Relaxed structures from a DFT study of the aqueous cleavage of the Si-N bond of Si(NH2)(OH)2-N(SiH3)2 (a cluster model of silicon nitride) by H2F3⁻; 3 further explicit waters

They can include metastable forms and fragments. Learned potentials proposed many of the starting structures.

The reactants' complex (3 F, 18 H, 2 N, 5 O and 3 Si atoms, charge -1, singlet), relaxed in B3LYP-D4 in a continuum of water:
31
pbc="F F F"
N -0.235 -0.224 1.186
Si 0.207 0.983 -0.106
O 1.65 1.58 0.311
O 0.094 0.2 -1.505
N -0.955 2.232 -0.061
Si -0.742 3.578 1.041
Si -2.316 2.155 -1.165
F -0.492 -3.553 -0.282
F 3.293 -2.048 -0.395
F 3.765 0.118 0.158
O 1.279 -2.59 1.414
O 0.994 -2.181 -1.895
O -2.349 -1.874 0.324
H 0.457 -1.009 1.305
H -0.35 0.211 2.109
H 2.475 1.017 0.273
H 0.453 -0.743 -1.663
H -0.156 3.077 2.308
H -2.064 4.187 1.31
H 0.156 4.617 0.48
H -3.289 3.192 -0.751
H -1.906 2.42 -2.565
H -2.957 0.82 -1.102
H -1.134 -0.715 0.95
H 3.54 -0.959 -0.124
H 2.064 -2.465 0.842
H 0.617 -3.037 0.822
H 0.411 -2.755 -1.317
H 1.865 -2.175 -1.442
H -1.673 -2.559 0.037
H -2.704 -1.5 -0.496

The products' complex (3 F, 18 H, 2 N, 5 O and 3 Si atoms, charge -1, singlet), relaxed in B3LYP-D4 in a continuum of water:
31
pbc="F F F"
N 0.025 -0.259 1.039
Si 0.684 0.678 2.606
O -0.442 1.873 2.474
O 2.164 0.724 1.825
N 0.267 -1.227 -2.255
Si -1.038 -2.344 -2.134
Si 1.955 -1.526 -2.423
F 0.279 -0.68 3.446
F 1.324 1.362 4.015
F -0.294 1.368 -1.343
O -2.116 2 0.295
O 2.205 1.978 -0.755
O -2.991 -0.481 1.122
H 0.026 -0.253 -1.99
H -0.953 -0.564 1.157
H 0.041 0.31 0.176
H -2.844 0.449 0.831
H -1.315 -2.799 -0.742
H -2.284 -1.716 -2.644
H -0.72 -3.551 -2.938
H 2.695 -1.473 -1.131
H 2.582 -0.525 -3.325
H 2.134 -2.885 -2.993
H 0.58 -1.099 0.852
H -2.557 2.837 0.094
H 2.871 1.13 2.35
H -1.444 1.831 -0.438
H 2.279 1.549 0.12
H 1.27 1.792 -1.024
H -3.326 -0.407 2.028
H -1.059 1.91 1.705

An intermediate (3 F, 18 H, 2 N, 5 O and 3 Si atoms, charge -1, singlet), relaxed in B3LYP-D4 in a continuum of water:
31
pbc="F F F"
N 0.545 0.99 0.005
Si -0.214 -0.416 1.109
O 0.026 0.616 2.412
O -1.578 -0.285 0.134
N 1.018 -1.585 0.685
Si 2.716 -1.263 0.498
Si 0.543 -3.263 0.612
F -1.038 -1.562 2.115
F -1.083 3.31 -0.451
F -2.261 2.909 -2.373
O 0.908 0.029 -2.793
O -1.477 3.041 2.216
O -1.814 0.223 -2.568
H -0.1 1.793 -0.103
H 0.756 0.667 -0.955
H -0.249 0.238 3.26
H -1.769 0.016 -1.606
H 3.135 -1.187 -0.925
H 3.499 -2.348 1.143
H 3.058 0.025 1.149
H 1.547 -3.956 -0.242
H 0.543 -3.949 1.928
H -0.787 -3.419 -0.022
H 1.408 1.382 0.39
H -1.709 3.111 -1.454
H -2.304 -0.866 0.403
H 1.132 -0.913 -2.759
H -0.952 2.227 2.356
H -1.406 3.193 1.248
H -2.011 1.185 -2.589
H -0.082 0.056 -2.822

An intermediate (3 F, 18 H, 2 N, 5 O and 3 Si atoms, charge -1, singlet), relaxed in B3LYP-D4 in a continuum of water:
31
pbc="F F F"
N 0.663 -0.698 0.438
Si -0.592 0.518 -0.458
O -1.566 0.465 0.998
O 0.572 0.547 -1.841
N -1.448 -0.935 -1.183
Si -2.742 -1.634 -0.286
Si -0.965 -1.523 -2.727
F -1.58 1.671 -1.229
F 0.329 1.845 0.24
F 2.919 0.219 -1.669
O -0.23 0.695 3.348
O 2.569 0.635 3.052
O 3 1.923 0.56
H 1.412 -0.228 0.954
H 0.164 -1.281 1.115
H 1.872 0.366 -1.751
H 2.029 2.025 0.448
H -3.885 -0.719 -0.019
H -3.314 -2.76 -1.081
H -2.332 -2.237 1.012
H -1.865 -2.647 -3.116
H 0.413 -2.088 -2.761
H -1.069 -0.53 -3.83
H 1.11 -1.343 -0.217
H -0.508 1.531 3.752
H 0.421 1.306 -2.423
H -0.735 0.645 2.492
H 2.787 1.087 2.208
H 1.59 0.689 3.125
H 3.227 1.305 -0.161
H -2.248 1.15 1.008

An intermediate (3 F, 18 H, 2 N, 5 O and 3 Si atoms, charge -1, singlet), relaxed in B3LYP-D4 in a continuum of water:
31
pbc="F F F"
N 0.089 2.305 1.806
Si 0.07 0.755 0.603
O -1.557 0.39 1.008
O 0.131 -0.577 -0.694
N 0.685 -0.334 1.927
Si -0.422 -1.379 2.737
Si 2.378 -0.379 2.246
F 1.672 1.149 0.147
F -0.459 1.867 -0.637
F -1.902 -1.395 -1.847
O -2.636 1.139 -2.217
O -0.619 -1.514 -4.108
O 1.536 -0.315 -2.94
H -0.402 2.09 2.678
H 1.037 2.594 2.062
H -2.219 0.672 0.364
H 0.814 -0.733 -3.478
H 0.356 -2.263 3.652
H -1.412 -0.682 3.601
H -1.17 -2.296 1.836
H 3.202 -0.952 1.145
H 2.63 -1.237 3.437
H 2.946 0.957 2.574
H -0.371 3.122 1.395
H -2.45 0.173 -2.123
H 0.737 -0.404 -1.47
H -1.889 1.547 -1.739
H -0.464 -2.442 -4.339
H -1.156 -1.536 -3.267
H 1.593 0.599 -3.257
H -0.749 -0.919 -1.103
